Calculated properties

RPBE on rescaled rev-vdW-DF2 geometries predicts that the O_Rh defect 4.3 Å below the Rh(111) surface (relaxed O position: off-site) (remark: the same calculation in rev-vdW-DF2 missed its lab check on pure metals) has a substitution energy (O taken from gaseous H2O minus H2, Rh returned to solid Rh) of 3.93 eV.
r2SCAN+rVV10 predicts that iridium adatom on freestanding polycrystalline-type graphene with a 21.8° tilt grain boundary of pentagon-heptagon (5-7) dislocations (landing site, 96 atoms in the sheet supercell) has a work function (on the atom's side) of 4.33 eV.
ωB97M-V//ωB97X-D3(BJ) predicts that the gas-phase dissociation ZnEtF⁻ → ZnF⁻ + C2H5 (remark: not checked against measurements; the ion is at best metastable; a dipole-bound anion wouldn't show in this basis) has a dissociation energy at 0 K of 1.01 eV.
ωB97X-D3(BJ) gives gaseous SnCl3(NSi2H6)⁺ (doublet, cation of: trichloro(disilylamido)tin) (remark: the ion is at best metastable) a Sn-Cl distance (center to ligand) of 2.252 Å, a Sn-N distance of 2.114 Å, a Cl-Sn-Cl angle of 115 degrees, a smallest Cl-Sn-N angle of 101 degrees and a largest Cl-Sn-N angle of 104 degrees.
harmonic transition-state theory on RPBE//rev-vdW-DF2 gives the reaction CNC(CH3)(O)NC* → CNC(CH3)NC* + O* on Ni(111) a log10 of the forward rate constant in s⁻¹ (200 °C) of 8.5, a log10 of the forward rate constant in s⁻¹ (300 °C) of 9.2, a log10 of the forward rate constant in s⁻¹ (400 °C) of 9.7 and a log10 of the backward rate constant in s⁻¹ (300 °C, per site at unit coverages) of -4.0.
DFT (r2SCAN) predicts that HfO2:Si (Pca2₁, Si on 6.25% of cation sites) ((111) film, equibiaxial strain +1%, one SQS realization, cell contents Hf30Si2O64) (remark: not checked against measurements) has a calculated band gap (counting any defect levels) of 4.9 eV.
DFT (r2SCAN) gives a Ga atom (neighbours O at 1.84, 1.90, 1.96, 2.00 and 2.07 Å; nearest metal Zn at 2.94 Å; 2.48 Å from the defect) at interstitial H (charge +1; as a hydroxyl; nearest metals Ga at 2.5 Å, Zn at 2.6 Å, Zn at 2.7 Å, In at 2.7 Å and Zn at 3.1 Å) in amorphous InGaZnO4 (remark: such values missed their lab check; a learned potential made the glass) a quadrupole coupling C_Q of ⁷¹Ga of -12.2 MHz and a field-gradient asymmetry η of 0.60.
HSE06 + Boltzmann transport with a constant mean free path predicts that BaPd2Sb2 (I4/mmm) (DFT-r2SCAN optimised crystal structure) (remark: the same calculation in r2SCAN missed its lab check; without dispersion, so weakly bound layers or chains may lie too far apart) has an apparent carrier density from the size of the mean Hall coefficient at 295 K of 14.7 ×10²² cm⁻³ and a Hall mobility at 295 K per nm of mean free path of 0.268 cm²/(V s).